Simulation summary

1. InCr2B2 (No. 65): GGA-PBEsol N(E) within ~0.2 eV of E_F 0.715 states/eV per atom, shear modulus (VRH average) 97.47 GPa, Young's modulus (Voigt–Reuss–Hill average) 251.1 GPa, ν (Hill average) 0.288, longitudinal wave velocity of the polycrystalline aggregate 6.581 km s⁻¹, S-wave velocity of the polycrystalline material 3.591 km s⁻¹
2. PdSbAs (No. 31), ε_biax = +0.8% in the (001) plane: r2SCAN+SOC N(E) within ~0.2 eV of E_F 0.362 states/eV per atom, energy relative to the unstrained structure 1.666 meV per atom, average of the two in-plane principal stresses (tension taken as positive) 1.560 GPa
3. Zr2IrCo3 (R-3m): DFT-LDA N(E) within ~0.2 eV of E_F 1.195 states/eV per atom
4. ordered NiTe0.25S0.75 (No. 6), ε = +1.5% along [100], all other strain components zero: DFT-LDA N(E) within ~0.2 eV of E_F 0.740 states/eV per atom
5. InCu2Mg3 (No. 123), fixed Mg3Au2In cell: GGA-PBEsol N(E) within ~0.2 eV of E_F 0.324 states/eV per atom
6. fcc Pt, ε_biax = +2.25% in the (111) plane: LDA (VWN) N(E) within ~0.2 eV of E_F 1.764 states/eV per atom, average electron speed at the Fermi level 4.242 10⁵ m/s, directionally averaged bare plasma frequency 8.744 eV, Drude ħω_p (ab-plane component) 8.394 eV, c-axis Drude plasma frequency 9.404 eV, direction-averaged ρλ 3.665 10⁻¹⁶ Ω m² [experiment: unstrained Pt (Fm-3m): plasma energy = 6.6 eV (300 K, infrared Drude fit), plasma energy = 5.1 eV]
7. HgGe2Sn2Te5 (No. 44): HSE06 hybrid DFT N(E) within ~0.2 eV of E_F 0.222 states/eV per atom
8. ordered Ge0.1Sn0.9 (No. 160), ε_biax = -1.5% in the (0001) plane: DFT-LDA N(E) within ~0.2 eV of E_F 0.048 states/eV per atom, energy relative to the unstrained structure 4.955 meV per atom, average of the two in-plane principal stresses (tension taken as positive) -1.693 GPa
9. ZnCr4 (No. 87): r2SCAN+rVV10 N(E) within ~0.2 eV of E_F 0.778 states/eV per atom
10. Zr4NiSi (I422): HSEsol N(E) within ~0.2 eV of E_F 0.825 states/eV per atom
11. Sc4Al2CN (P-3m1): GGA-PBEsol N(E) within ~0.2 eV of E_F 0.611 states/eV per atom, shear modulus (VRH average) 67.15 GPa, Young's modulus (Voigt–Reuss–Hill average) 165.0 GPa, elastic stiffness coefficient c11 196.8 GPa, elastic stiffness coefficient c12 65.44 GPa, elastic stiffness coefficient c13 44.65 GPa
12. Al3Os4Si (No. 123), fixed Fe4Al3Si cell: HSE06 hybrid DFT (remark: doubtful: a control may not isolate what it is meant to, or may not be quite as described) N(E) within ~0.2 eV of E_F 0.389 states/eV per atom
13. cubic FeSrO3: r2SCAN+SOC N(E) within ~0.2 eV of E_F 0.170 states/eV per atom, maximum atom-resolved spin moment 3.341 μ_B, magnitude of the largest atomic orbital magnetic moment 0.015 μ_B [experiment: ordered moment = 2.7 μB (cubic perovskite, for Fe, spiral order, near-stoichiometric oxygen)]
14. NbZr (No. 227): r2SCAN meta-GGA N(E) within ~0.2 eV of E_F 1.609 states/eV per atom, average electron speed at the Fermi level 4.274 10⁵ m/s
15. CuAg2Si (No. 123): r2SCAN meta-GGA N(E) within ~0.2 eV of E_F 0.305 states/eV per atom, average electron speed at the Fermi level 9.718 10⁵ m/s, directionally averaged bare plasma frequency 7.876 eV, Drude ħω_p (ab-plane component) 8.195 eV, c-axis Drude plasma frequency 7.196 eV, direction-averaged ρλ 8.995 10⁻¹⁶ Ω m²
16. Bi2IrLiO6 (No. 146), (11-20) biaxial strain, ε_∥ = -3.6%, ε_⊥ = 0: GGA-PBEsol N(E) within ~0.2 eV of E_F 0.499 states/eV per atom, energy relative to the unstrained structure 18.14 meV per atom, average of the two in-plane principal stresses (tension taken as positive) -7.030 GPa